Calculated properties

NbW5 [Cmmm] | PET-MAD-S 1.6 (machine-learned potential) | Voigt–Reuss–Hill shear modulus 107.8 GPa | Young's modulus (Voigt–Reuss–Hill average) 276.0 GPa
HfZr2S6 [P-3m1], [1-100], [11-20] shear strain component = +2.25% | rev-vdW-DF2 | direction-averaged hole mass mh (harmonic mean) 0.694 m₀ | strain energy Es 1.985 meV atom⁻¹ | shear stress 1.260 GPa
PbZnTe2 [R3m] | AM05 | V/N 36.9 Å^3/atom
WMoO6 [P21], -2% biaxial strain in the (001) plane | PBE0@PBE | calculated Eg^dir 3.695 eV
monoclinic Li2ZrO3 | GLLB-SC (remark: doubtful) | direction-averaged hole mass mh (harmonic mean) 1.876 m₀
ordered In0.5Ga0.5S [P-6m2], biaxially strained by +2% in the (0001) plane | PBE+D3(BJ) | direction-averaged hole mass mh (harmonic mean) 0.278 m₀ | strain energy Es 5.719 meV atom⁻¹ | average of the two in-plane principal stresses (tension taken as positive) 2.009 GPa
Cs4BiTaCl12 [R-3m], biaxially strained by +1% in the (0001) plane | WC (remark: doubtful) | conduction-band effective mass 4.46 m₀
Ru3Al [Fm-3m], at 12 gigapascals | GGA-PBEsol | near-Fermi-level density of states (DOS, window half-width ≈ 0.2 eV) 0.954 states/eV per atom | mean carrier speed at the Fermi energy 2.227 10⁵ m/s | degree of spin polarisation around EF 0.45 % | largest atomic spin magnetic moment 0.729 μB
GeC3O8 [C2] | GGA-PBEsol | conduction-band effective mass 0.87 m₀
Mn2ZnAl [P4/mmm], uniaxial strain ε = -0.8% along [001] | GGA-PBEsol | average strain perpendicular to the loading direction 0.278 %
Ga5AlP4As2 [Cm], biaxially strained by -1.5% in the (100) plane | GGA-PBEsol | maximum distance from As to its first-shell neighbors 2.429 angstrom | out-of-plane strain ε⊥ for the (100) orientation 1.364 %
ordered LuTa0.5Nb0.5O4 [P2], biaxially strained by -1.2% in the (010) plane | GGA-PBE (remark: doubtful) | strain energy Es 3.602 meV atom⁻¹
LiFeNbO4 [Imma], [100], [010] shear strain component = +3% | GGA-PBE | net magnetic moment μ 0.57 Bohr magnetons per atom
HfZr2VN4 [Pmm2], spin polarisation off | LDA (remark: doubtful: it includes the strain energy of another functional's geometry) | energy relative to the ferromagnetically initialized configuration -44.85 meV per V atom
ordered CuCl0.25I0.75 [Cm], [001], [010] shear strain component = +1.8% | PET-MAD-S 1.6 (machine-learned potential) | strain energy Es 0.319 meV atom⁻¹ | shear stress 0.234 GPa
TaCuIrCo [Pmmm] | GGA-PBE | V/N 13.6 Å^3/atom
ScIrSb [P-62m] | GGA-PBEsol | elastic tensor component C33 232.2 GPa | elastic tensor component C44 42.61 GPa | Poisson's ratio (Voigt–Reuss–Hill average) 0.345 | aggregate compressional wave velocity VP 4.667 km/s | polycrystalline transverse sound velocity 2.272 km/s | Debye temperature derived from elastic moduli 286.8 K
MgZn2-type YRu2 | r²SCAN | density ρ 9.125 g cm⁻³ | mean distance to the closest neighbouring atom 2.759 angstrom | a-axis length 5.230 angstrom | c 8.942 angstrom | avg. NN distance at the Ru site (6 neighbors) 2.666 angstrom [measured: a = 5.257, c = 8.853 Å (MgZn2 type (C14))]
Sc3InAlN5 [R3m] | GGA-PBE | elastic tensor component C13 89.74 GPa | elastic tensor component C33 407.3 GPa | elastic tensor component C44 103.7 GPa | Poisson's ratio (Voigt–Reuss–Hill average) 0.249 | aggregate compressional wave velocity VP 8.331 km/s | polycrystalline transverse sound velocity 4.816 km/s
HfSnTe4, sheet | GGA-PBE | E_vac − EF 5.24 eV
RuPdGe [P4/nmm], biaxially strained by +1.5% in the (001) plane | GGA-PBE | a-axis length 3.910 angstrom | c 6.202 angstrom | density ρ 9.811 g cm⁻³ | mean distance to the closest neighbouring atom 2.479 angstrom | shortest Ge nearest-neighbour distance 2.462 angstrom | maximum distance from Ge to its first-shell neighbors 2.827 angstrom
GeSc2S2Te2 [R3m] | vdW-DF-cx (remark: doubtful: it includes the strain energy of another functional's geometry) | formation energy per atom -1.13 eV per atom
ZnSc2TiO6 [R3] | HSE | calculated E_gap 4.93 eV
AlBN2 [P-6m2] | HSE | calculated E_gap 4.33 eV